Computed values

Task: estimate the rev-vdW-DF2 result for conversion of the ring substituent C(CH2)(CH3) to C(CH2)2 in adsorbed cyclo[C(C(CH2)(CH3))CHCHC(CH3)CHCH] by O*, with formation of OH*, on Ru(10-15) (remark: not checked against measurements).
Answer: reaction energy at infinite separation of the adsorbed species 0.03 eV

Q: What does dielectric-dependent range-separated hybrid r2SCAN give for O on an outer site of N in free-standing monolayer MoSi2N4 (remark: depends on the cell's size; such values missed their lab check)?
A: The ε(0/−1) − Ev is 2.92 eV, the Ec − ε(0/−1) is -0.07 eV and the (0/-1) charge transition level relative to the vacuum level is -3.10 eV.

Task: estimate the DFT (r2SCAN) result for Si substituting for Ga complexed with the H interstitial in hexagonal GaN (charge 0, Cs symmetry, local vibrational mode: the 4th highest of 11) (remark: may lie within the host's longitudinal optical band).
Answer: KE(N)/KE(mode) for N at 1.82 Å from defect Si (maximum over 3 such atoms) 0.32, mode kinetic energy fraction on the defect Si 0.20, fraction of the mode's kinetic energy on an N atom 1.82 Å from the defect's Si (2nd largest fraction among 3 such atoms) 0.08, fraction of the mode's kinetic energy on an N atom 1.82 Å from the defect's Si (3rd largest fraction among 3 such atoms) 0.04, fraction of the mode's kinetic energy on a nearby N atom 0.03 and angle between the c axis and the displacement of the defect Si atom 52 °

Q: What does ωB97M-V//r2SCAN+rVV10 give for tBuOH adsorbed on amorphous HfO2 with 6.7 OH per nm² (molecular adsorbate, areal density 0.84 nm⁻²) (remark: not checked against measurements; one small patch, and a learned potential made the glass)?
A: The adsorption energy E_ads (negative = exothermic) is -1.31 eV.

Q: What does rev-vdW-DF2 give for CH3C(CH2)CH3 adsorbed on the Si-terminated TaSi2(10-12) surface?
A: The minimum adsorbate–surface C–Si distance is 1.93 Å and the d_max(C-C) within the adsorbate is 1.57 Å.

Task: estimate the HSE06 ΔSCF on r2SCAN geometries result for As on Zn's site in wurtzite ZnO [P63mc] (charge +3, atom: O with 1 As at 1.72 Å and 3 Zn at 2.21 to 2.24 Å, 1.7 Å from the defect) (remark: such values missed their lab check).
Answer: O 1s core-level binding energy shift from the defect-free crystal 3.28 eV

Task: estimate the LAK result for the Rb-Ga compound RbGa7 [R-3m] (at the r2SCAN equilibrium geometry).
Answer: specific Sharvin conductance, (0001) plane 0.0431 ×10¹⁵ S/m², specific Sharvin conductance, (10-10) plane 0.167 ×10¹⁵ S/m², specific Sharvin conductance, (11-20) plane 0.169 ×10¹⁵ S/m² and specific Sharvin conductance, (10-11) plane 0.163 ×10¹⁵ S/m²

Q: What does r2SCAN+rVV10 give for an α-In2Se3-type monolayer of Ga2Se3 in its polar form (the polar form is taken with its fourfold metal below and sixfold above, in an applied vertical field D/ε0, positive upward, atoms held fixed, steps are vacuum above minus below, without the applied field's own drop) (remark: not checked against measurements)?
A: The dipole potential step at E_ext = 2 V/nm is 330.6 mV.

Task: estimate the B2GP-PLYP-D3(BJ)//ωB97X-D3(BJ) result for the gas-phase dissociative electron attachment e⁻ + BMe2(PH3) → BMe2⁻ + PH3 (remark: not checked against measurements).
Answer: thermochemical threshold at 0 K 0.94 eV

Task: estimate the r2SCAN-D4/SMD//B3LYP-D4 with no outer waters result for the aqueous equilibrium [GeCl4] + Cl⁻ + H2O ⇌ [GeCl5(H2O)]⁻ (remark: the same calculation in ωB97M-V/SMD missed its lab check; the method's mean absolute error on like measurements is 8.8 log units).
Answer: common logarithm of the equilibrium binding constant at 25 °C 2.1

Task: estimate the DFT (r2SCAN) result for layered hexagonal phase of AlN with a scandium cation fraction of 50%, constrained to stay flat (Al24Sc24N48 SQS supercell, one configuration, coherent with wurtzite (0001) at -1% biaxial strain) (remark: not checked against measurements).
Answer: film energy relative to the wurtzite-type film 151.6 meV per formula unit

Q: What does PBEsol ΔSCF on r2SCAN+rVV10 geometries give for a Cl atom (in AlClHO; bonded to Al) of the adsorbed product of the step O-AlCl2* + H2O → O-AlCl(OH)* + HCl (earlier: AlCl3 monomer binds at O-H and loses Cl as HCl) on a-InGaZnO4 with OH coverage of 6.9 nm⁻² (adsorbed at an areal density of 0.86/nm²) (remark: not checked against measurements; one small patch, and a learned potential made the glass; the surface is metastable, as it has a lower form; the product may have lower forms)?
A: The Cl 2p3/2 XPS chemical shift referenced to the Cl atom bonded to Al in the free AlCl3 molecule is -2.89 eV.

Task: estimate the ωB97M(2)//PBE0-D3(BJ) result for the gas-phase reaction TiMe4 + H2O → TiMe3(OH) + CH4 (remark: not checked against measurements).
Answer: reaction enthalpy at 298 K -184.3 kJ/mol

Task: estimate the ωB97M-V//ωB97X-D3(BJ) result for the gas-phase DEA reaction RhH(CO)4 + e⁻ → Rh(CO)4 + H⁻ (remark: not checked against measurements).
Answer: thermochemical threshold at 0 K 2.14 eV

Q: What does HSE06 on r2SCAN geometries give for crystalline InGaZnO4 (R3m) at a substitutional Ca doping level of 1.4×10²¹/cm³ (Zn-site fraction 11.1%) (crystal with separate Ga and Zn layers, neutral dopants in a periodic supercell, undoped r2SCAN lattice parameters, without SOC) (remark: not checked against measurements)?
A: The number of free charge carriers in the host bands per impurity atom is 0.00, the computed Eg (undoped host) is 2.995 eV and the energy separation of filled and empty bands in the doped crystal at the calculated k-points is 3.145 eV.

Q: What does DFT-PBEsol give for Ti [P63/mmc] ((0001)[1-100] shear loading, all other σij = 0) (remark: in r2SCAN the structure is unstable, or nearly so, even before it's strained; sensitive to the electronic smearing)?
A: The Cauchy shear stress at 19.2% shear strain is 5.18 GPa and the Cauchy shear stress at 21% shear strain is 3.97 GPa.

Task: estimate the ωB97M-V/SMD//B3LYP-D4 result for aqueous Ge-Si scission with HF2⁻ as the etching species (GeH(OH)2-SiH3 cluster for SiGe) (explicit solvation by 3 extra waters, 1 molar etchant, direct channel, not via an adduct) (remark: this method missed its lab check; ωB97M-V's barriers for Ge and SiGe are far above those from measured etch rates).
Answer: gas-phase electronic contribution to ΔG‡ at 25 °C -5.3 kJ/mol, implicit-solvent correction to the activation free energy at 25 °C 86.9 kJ/mol, ZPE correction to the activation free energy at 25 °C 7.8 kJ/mol, thermal enthalpy component of the free energy barrier at 25 °C -1.3 kJ/mol and entropic barrier −TΔS‡ at 25 °C 53.5 kJ/mol

Task: estimate the r2SCAN+rVV10 result for a surface Al atom (bonded to 3 O and H; 0.4 Å above the adsorbate-free surface's top heavy atom) beside intact adsorbed SiH2I2 on bare α-Al2O3(0001) (coverage 0.73 per nm²) (remark: at best metastable, as a reacted form is lower).
Answer: distance from Al to its nearest bonded O neighbour 1.69 Å, longest Al–O bond 1.82 Å and interatomic distance between bonded Al and H atoms 1.78 Å

Q: What does DFT (r2SCAN) give for S substituting for Si at the coincidence interface of tetragonal MoSi2(110) with Ta-terminated WC-type TaN(0001) (one solute atom per 0.71 nm², matched at 4:9 surface cells, rotated by 0.1°, TaN strained by 2.8% and 2.5%) (remark: not checked against measurements; an idealized interface, with no sites tried inside the TaN; the host has moments that may be an artifact; the conductor would break within itself first)?
A: The solute energy on the TaN fracture surface minus that on a substitutional site in bulk MoSi2 is -4.84 eV.

Task: estimate the DFT (r2SCAN) result for a Si dangling bond (backed by three O) near the interface of SiO2 on Si0.75Ge0.25(001) strained to Si (3.6 Å into the amorphous SiO2 from interface 2, total charge 0, reaction: Si-H + HF → Si-F + H2) (remark: one path at one site in one model; the products have a lower arrangement; not checked against measurements).
Answer: FS energy vs. lone neutral passivated center and HF(g) -1.41 eV

Q: What does scalar-relativistic PBE0 give for an isolated neutral Zn–Se atom pair (lowest-lying state found, measured from the free-atom dissociation limit) (remark: not checked against measurements)?
A: The interaction energy ΔE_int at 0.25 Å is 10366.8 eV, the interaction energy ΔE_int at 0.3 Å is 6831.5 eV, the interaction energy ΔE_int at 0.35 Å is 4503.0 eV, the interaction energy ΔE_int at 0.4 Å is 3094.3 eV, the interaction energy ΔE_int at 0.45 Å is 2217.9 eV and the interaction energy ΔE_int at 0.5 Å is 1619.8 eV.

Task: estimate the harmonic transition-state theory on optB88-vdW//rev-vdW-DF2 result for the reaction CH3N* → CH3* + N* on Ni/Si-terminated NiSi(111) (remark: the same calculation in rev-vdW-DF2 missed its lab check on barriers).
Answer: log₁₀ of the forward rate constant kf (s⁻¹) at 200 °C -8.6, log₁₀ of the forward rate constant kf (s⁻¹) at 300 °C -4.8, log₁₀ of the forward rate constant kf (s⁻¹) at 400 °C -2.0 and base-10 logarithm of the per-site reverse rate constant in s⁻¹ at 300 °C and unit coverages -9.9

Task: estimate the PBEsol ΔSCF on r2SCAN geometries result for the B interstitial in low quartz (SiO2) (charge -1, atom: B with 1 O at 1.31 Å and 2 Si at 1.96 to 1.98 Å, part of the defect) (remark: such values missed their lab check, which had only other elements).
Answer: B 1s core-level binding energy shift relative to substitutional B on the Si site in charge state -1 -3.00 eV

Task: estimate the scalar-relativistic ωB97M-V result for an isolated neutral O–Mo atom pair (head-on impact, CM-frame energies, lowest electronic state obtained) (remark: not checked against measurements).
Answer: closest-approach distance at 1000 eV 0.437 Å and closest-approach distance at 3000 eV 0.2853 Å

Task: estimate the ωB97M-V/C-PCM//B3LYP-D4 result for the reaction of Ge(OH)F2–OGe(OH)3 (model compound for GeO2) with HF and the H3O⁺ ion that cleaves the Ge–O linkage in water (3 additional explicit water molecules, 1 M preassociated etchant, associative pathway) (remark: this method missed its lab check).
Answer: free energy of the product complex with respect to the isolated reactants at 25 °C 23.5 kJ/mol

Task: estimate the r2SCAN+rVV10 with PBEsol's Born charges and ε∞ result for rutile-type TiO2 with 1 Zr substituted for Ti per 8 formula units ((001)-oriented film under -2% biaxial strain, space group C2/m, axes of the ideal rutile cell with a ≤ b, single domain, 0 K, constant strain) (remark: this method missed its lab check; functionals disagree on whether it's polar; undoped rutile TiO2 comes out much too soft).
Answer: average static dielectric constant 222, static dielectric constant εs normal to the film plane 305, static dielectric tensor component εaa 181, static dielectric constant along b 181 and c-axis static κ 305

Q: What does HSE06-D3(BJ)//r2SCAN+rVV10 give for the reaction Hf(NMe2)4 → Hf(NMe2)3* + NMe2* (Hf(NMe2)4 = tetrakis(dimethylamido)hafnium) at a full inhibitor layer of butanethiol (bound by BuSH + OH* → C4H9S* + H2O; 4.1 per nm²), less one molecule per cell, on amorphous MoO3 slab with a surface OH density of 4.1 per nm², modeling the native oxide on molybdenum (1.46 nm² surface unit cell) (remark: not checked against measurements; in the adsorbed product the ligand only bridges to the surface; one patch of a glass that a learned potential made)?
A: The reaction energy with the products still adsorbed, referenced to the separated reactants is -0.43 eV.

Q: What does transition-state theory on rev-vdW-DF2//r2SCAN+rVV10 give for the reaction Si-H* + butanal → Si-(butanal·H)* on Si(100) (2×1) reconstructed surface with every dimer atom capped by one H (A = 1.18 nm², P = 10 Pa) (remark: this method missed its lab check on sticking probabilities)?
A: The Arrhenius activation energy referenced to the adsorbed state at 250 °C is 1.05 eV, the log10 of the first-order rate constant for reaction of the adsorbed species, in s⁻¹, at 250 °C is 1.5, the log kb (base 10, backward reaction, s⁻¹) at 250 °C is -9.1 and the log10 of the reactive sticking coefficient at 250 °C is -12.7.

Q: What does harmonic transition-state theory on optB88-vdW//rev-vdW-DF2 give for the reaction Al(C2H5)3F* → Al(C2H5)2F* + C2H5* on Al/Ir-terminated IrAl(110) (remark: the same calculation in rev-vdW-DF2 missed its lab check on barriers)?
A: The base-10 logarithm of the per-site reverse rate constant in s⁻¹ at 300 °C and unit coverages is 3.8.

Q: What does a collision-limit estimate on PBE0-D3(BJ) give for the gas-phase reaction Ni(CO)3(PH3) → Ni(CO)3 + PH3 (remark: not checked against measurements)?
A: The upper bound on log10(k∞/s⁻¹) at 200 °C is 7.0, the upper bound on log10(k∞/s⁻¹) at 300 °C is 8.8 and the upper bound on log10(k∞/s⁻¹) at 400 °C is 10.1.

Q: What does ωB97M-V/C-PCM//B3LYP-D4 give for the hydrolytic cleavage of the Si–O bond in aqueous Si(CH3)3-OSi(CH3)3 (direct pathway with no adduct intermediate, in pure water, 3 extra water molecules treated explicitly) (remark: this method missed its lab check; the change with temperature is unreliable)?
A: The base-10 logarithm of the per-bond Eyring rate (s⁻¹) in neat water at 80 °C is -14.7 and the base-10 logarithm of the per-bond Eyring rate (s⁻¹) in neat water at 160 °C is -11.5.

Q: What does scalar-relativistic r2SCAN give for an isolated neutral He–Pb atom pair (lowest electronic state found, interaction energy divided by the bare nuclear Coulomb repulsion) (remark: not checked against measurements)?
A: The ratio of the interatomic potential to the unscreened nuclear Coulomb repulsion at 0.1 Å is 0.421, the ratio of the interatomic potential to the unscreened nuclear Coulomb repulsion at 0.125 Å is 0.358, the ratio of the interatomic potential to the unscreened nuclear Coulomb repulsion at 0.15 Å is 0.305, the ratio of the interatomic potential to the unscreened nuclear Coulomb repulsion at 0.2 Å is 0.227, the ratio of the interatomic potential to the unscreened nuclear Coulomb repulsion at 0.25 Å is 0.176 and the ratio of the interatomic potential to the unscreened nuclear Coulomb repulsion at 0.3 Å is 0.140.